Computed values

TASK gives Si on Al's site near the interface of amorphous Al2O3 on amorphous InGa3Zn2O8 (1.2 Å into the amorphous Al2O3 from interface 2, at a site bonded to 4 O) (remark: one site in one model; shallow levels aren't counted) an equilibrium charge state over the entire bandgap of amorphous InGa₃Zn₂O₈ of 1 e.

r2SCAN gives As on Ga's site next to interstitial H in zinc-blende GaAs (F-43m) (charge -1, C3v symmetry, atom: the defect's H, with 1 As as neighbours) an Einstein wavenumber ν̃_E in the stiffest direction with the remaining atoms held fixed of 1860 cm-1, a middle principal Einstein frequency of the atom with the rest of the lattice held fixed of 784 cm-1 and a lowest principal Einstein frequency of the atom with the rest of the lattice held fixed of 783 cm-1.

r2SCAN+rVV10 gives the reaction O-H* + Si3H8 → O-SiH2(SiH3)* + SiH4 (first ligand exchange) on a-SiO₂ surface with an areal OH density of 4.1 × 10¹⁴ cm⁻² (simulation box cross-sectional area: 1.45 nm2) (remark: one patch of a glass that a learned potential made) a TS bond length of the new H-Si bond of 2.13 angstrom, a TS bond length of the new Si-O bond of 1.85 angstrom, a TS bond length of the scissile O-H bond of 1.05 angstrom, a Si-Si distance at the transition state (a bond that the reaction breaks) of 2.77 Å and a transition-state ν_imag (lower bound) of 362 cm-1.

ωB97M-V/SMD//B3LYP-D4 gives the aqueous cleavage of the Ga-O bond of Ga(OH)2(H2O)-OSn(OH)3 (a cluster model of an oxide of In, Ga, Zn or Sn, such as IGZO or ITO) by acid hydrolysis with H3O⁺ (hydrolysis in 1 M etchant with 3 extra explicit solvent waters) (remark: this method missed its lab check; the change with temperature is unreliable; a structure keeps a stray imaginary mode; the metal has fewer neighbors than in many solids, so may react far more easily than its film; the metal may hold too few waters; ωB97M-V's barriers on metals are below measured ones; forms with a further bridge, which can be much lower, were left out) a Gibbs free energy barrier at 80 °C (largest rise from the reactants or any preceding minimum) of 44.5 kJ mol⁻¹, a base-10 logarithm of the per-bond Eyring rate in s⁻¹ at 80 °C and an etchant concentration of 1 mol L⁻¹ of 6.3, a Gibbs free energy barrier at 160 °C (largest rise from the reactants or any preceding minimum) of 44.7 kJ mol⁻¹ and a base-10 logarithm of the per-bond Eyring rate in s⁻¹ at 160 °C and an etchant concentration of 1 mol L⁻¹ of 7.6.

ωB97M-V/SMD//B3LYP-D4 with no outer waters and a literature proton hydration energy predicts that the reaction [La(C₆H₄O₂)(H₂O)₇]⁺ ⇌ [La(C₆H₄O₂)(OH)(H₂O)₄] + 2 H₂O + H⁺ in aqueous solution (ligand, in any protonation state: catecholate) (remark: this method missed its lab check; the method's mean absolute error on like measurements is 4.1 log units) has a pK_a at 25 °C of 11.7 and a standard Gibbs free energy of reaction at 25 °C of 67.0 kJ mol⁻¹.

r2SCAN predicts that grain boundary diffusion of H in bcc Nb along the Σ3(112)[1-10] symmetric tilt boundary (remark: this method missed its lab check) has an energy of the segregated solute minus that at its most stable site in bulk Nb of 0.03 eV.

r2SCAN+rVV10 on rescaled r2SCAN geometries predicts that an Ar interstitial in TiSi₂ (titanium disilicide) (Cmcm) (p(Ar) = 1 bar, compound formation neglected) (remark: not checked against measurements; the lowest interstitial has a host atom off its site, which may take a high barrier to reach; the small cell strains the interstitial, raising its energy) has a log10 of the argon solubility (atoms per host atom) at 100 °C of -152.3, a log10 of the argon solubility (atoms per host atom) at 400 °C of -87.6 and a log10 of the argon solubility (atoms per host atom) at 800 °C of -57.5.

rev-vdW-DF2//r2SCAN+rVV10 gives initially bare rutile GeO2(110), after adsorbing 0.9 HBr per nm² (1.07 nm² cell) (remark: sensitive to the slab's thickness) a change in the vacuum level from the unmodified surface, with potentials aligned deep in the slab of -0.15 eV.

PW6B95-D3(BJ)//ωB97X-D3(BJ) predicts that the gas-phase reaction Ru(dmpd)2 + Si(OH)(NH2)3 → Ru(OSi(NH2)3)(dmpd) + Hdmpd (second reactant: a molecular model of a silanol on nitride; surface modeled: silicon nitride; Hdmpd: 2,4-dimethyl-1,3-pentadiene, dmpd: 2,4-dimethylpentadienyl) (remark: not checked against measurements; the saddle lies below the separated products) has an enthalpy of the singlet transition state relative to the separated reactants at 298 K of 61.5 kJ mol⁻¹.

LAK on r2SCAN geometries gives an O atom (bonded to 2 In and 1 Zn at 1.96 to 2.09 Å) in amorphous In-Ga-Zn oxide (In:Ga:Zn = 5:1:3) (defect-free, quenched sample 6) (remark: such values missed their lab check; a learned potential made the glass) a NQCC C_Q for ¹⁷O of 3.83 MHz.

harmonic transition-state theory on rev-vdW-DF2 predicts that the reaction NiCp2* → Ni(Cp)* + (Cp)* on Ni/Si-terminated NiSi(111) precovered with 7.8 Ni per nm² (slab area 1.54 × 10⁻¹⁴ cm² per cell) (remark: this method missed its lab check on clean surfaces' barriers; an adsorbate's ring lies on the surface, and has nearly left its metal; may be too fast, as any rise to the separated fragments isn't counted) has a log10(kf/s⁻¹) at 200 °C of 12.5, a log10(kf/s⁻¹) at 300 °C of 12.6 and a log10(kf/s⁻¹) at 400 °C of 12.6.

HSE06-D3(BJ) on r2SCAN+rVV10 geometries gives a bilayer of MoSSe (Se-Mo-S from the bottom) on MoSSe (S-Mo-Se from the bottom) sliding from AbA BcB to AbA CaC stacking (at +4% biaxial strain, sites lettered from the bottom, anions in capitals) (remark: not checked against measurements) a change in the potential step ΔV = V(vacuum above) − V(vacuum below) of 96.6 mV and a 2D switchable OOP polarization (half the absolute change in dipole moment per area) of 0.428 pC/m.

r2SCAN molecular dynamics predicts that one impact of a neutral 25 eV Kr atom on p(2×2)-reconstructed Si(100) (initially bare, buckled dimers) after an uptake of 10.2 Cl atoms nm⁻² (θ = 0°, impact point 0.1 Å from the uppermost Si atom, impact parameter 1.85 Å to an Cl at +1.0 Å and 0.10 Å to an Si at 0 Å relative to the top, Ts = 0 K, depth positive below the highest host atom, negative above) (remark: one trajectory, not a mean) has a projectile depth position (t = 1.3 fs) of -4.38 angstrom, a projectile depth position (t = 9.8 fs) of -3.74 angstrom, a projectile depth position (t = 18.5 fs) of -3.09 angstrom, a projectile depth position (t = 27.4 fs) of -2.44 angstrom, a projectile depth position (t = 37.8 fs) of -1.81 angstrom and a projectile depth position (t = 43.2 fs) of -1.58 angstrom.

PBEsol gives Si diffusion along the Σ5 (210)[001] symmetric tilt grain boundary in bcc W (remark: the same calculation in r2SCAN missed its lab check; may depend on the cell's width) an energy barrier for migration along [001] of the pair formed by Si on a W site and a W vacancy of 2.17 eV, an energy barrier for migration along [1-20] of the pair formed by Si on a W site and a W vacancy of 3.35 eV and a diffusion barrier of the Si interstitial or interstitialcy along [001] of 1.32 eV.

harmonic transition-state theory on optB88-vdW//rev-vdW-DF2 gives RuCl₂(CO)₃(a) → RuCl₂(CO)₂(a) + CO(a), RuAl(110), Al/Ru termination (remark: the same calculation in rev-vdW-DF2 missed its lab check on barriers; the barrier may be too low, as DFT didn't follow the whole path; it probably has a faster way to split) a log10(kf/s⁻¹) at 200 °C of 10.0, a log10(kf/s⁻¹) at 300 °C of 10.6, a log10(kf/s⁻¹) at 400 °C of 10.9, a common logarithm of the rate constant of the back reaction in s⁻¹ per site, at 300 °C and unit coverages of 3.7 and a log10 of the fraction of gas-phase collisions with the surface that lead to reaction at 300 °C of 0.0.

r2SCAN ΔSCF on r2SCAN+rVV10 geometries gives a C atom (bonded to 2 C and 2 Co) of intact adsorbed dicobalt hexacarbonyl tert-butylacetylene on (2×2)-O_fcc/Ir(111) at θ_O = 0.25 (0.98 nm⁻² coverage) (remark: not checked against measurements; at best metastable, as a reacted form is lower) a core-level C 1s binding-energy shift (relative to C bonded to 2 C and 2 Co in gaseous CCTBA, after adding the adsorbate-free surface's work function) of -0.95 eV.

RPBE on r2SCAN geometries predicts that diffusion of interstitial Rh in HfN (hafnium nitride) (Fm-3m) (remark: not checked against measurements) has a migration barrier in all three dimensions of 0.93 eV, a formation energy of the highest transition state for Rh migration, referenced to bulk Rh of 8.67 eV, an energy of the true interstitial relative to the lowest-energy configuration, in which it occupies a host site of 0.65 eV and an interstitial migration energy Em along a path that never takes a substitutional site of 0.28 eV.

r2SCAN gives BAs (boron arsenide) (F-43m) (under [111] uniaxial compressive stress) a d(B–As) of the most stretched bond at compressive strain εc = 22% of 2.068 angstrom, a d(B–As) of the most stretched bond at compressive strain εc = 23.1% of 2.080 angstrom, a d(B–As) of the most stretched bond at compressive strain εc = 23.6% of 2.085 angstrom, a d(B–As) of the most stretched bond at compressive strain εc = 24% of 2.091 angstrom, a d(B–As) of the most stretched bond at compressive strain εc = 24.5% of 2.098 angstrom and a d(B–As) of the most stretched bond at compressive strain εc = 25% of 2.106 angstrom.

DD-PBE0 on HSE06 geometries predicts that a pair made of a Ti-on-Mg substitution and a N-on-O substitution in MgO (magnesium oxide) (charge -1, spin 1, about C2 symmetry, nucleus: N with 5 Mg at 2.05 to 2.07 Å and 1 Ti at 2.08 Å, part of the defect, 2.08 Å from the atom with the most spin) has a ¹⁴N isotropic hyperfine coupling constant of -1.70 MHz, an axial part b of the ¹⁴N hyperfine interaction (A∥ = a_iso + 2b) of 0.86 MHz, a ¹⁴N NQCC of 0.55 MHz and a local spin population from Voronoi analysis of 0.030 electrons.

ωB97M-V//r2SCAN+rVV10 predicts that the reaction YCl3(PMe3)* + PMe3(g) → YCl3(PMe3)2* at a top Y atom (originally bonded to 5 O) on bare bixbyite Y₂O₃(111) surface (periodic surface cell, 1.94 nm² in area) (remark: not checked against measurements; a state may be metastable) has a reaction energy of the ligand uptake step of -0.70 eV.

TASK gives Zn_Hf point defect close to the interface of amorphous HfO₂ on amorphous InGa₃Zn₂O₈ (within a-HfO₂, 1.7 Å beyond interface 1, first shell of 6 O) (remark: one site in one model; shallow levels aren't counted) a preferred charge state for a Fermi level at the valence band top of amorphous InGa₃Zn₂O₈ of 0.00 e and a stable defect charge for the Fermi level at the bottom of the conduction band of amorphous InGa₃Zn₂O₈ of -2 e.

r2SCAN gives an In atom (bonded to 5 O; 2.67 Å from the defect) at an O vacancy (charge +2; the missing O was bonded to 2 In and 2 Zn; nearest metals In at 2.4 Å, In at 2.7 Å, Zn at 2.7 Å, Zn at 2.7 Å and Zn at 2.7 Å) in amorphous In-Zn-O with In:Zn = 1:1 (remark: not checked against measurements; a learned potential made the glass; without the cell's charged background, about 0.2 eV higher per unit of positive charge; with the core hole its sign may differ) an In 1s binding energy shift in the initial-state approximation, relative to the In mean in the pristine film of 0.42 eV and an initial-state In 1s core-level shift (CLS) from the same atom's binding energy in the pristine structure of 0.42 eV.

rev-vdW-DF2//r2SCAN+rVV10 predicts that the reaction Me* + H* → CH4 (ligand's removal by adsorbed hydrogen; following CH4 → Me* + H*) on bare Cu(111) surface (slab model with a 0.88 nm² lateral cell) (remark: not checked against measurements) has a ΔE_rxn (separated products) of -0.66 eV, a ΔE(ads. products), pre-desorption reaction energy of -0.76 eV and an energy cost of desorbing the gaseous product from the surface of 0.10 eV.

RPBE//rev-vdW-DF2 predicts that Ta(CH₃O)₅(NH)* dissociation into Ta(CH₃O)₅* + NH* on the nitrogen-terminated (10-11) surface of ε-TaN (remark: a much lower path may exist) has an Ea from the adsorbed reactant of 1.85 eV.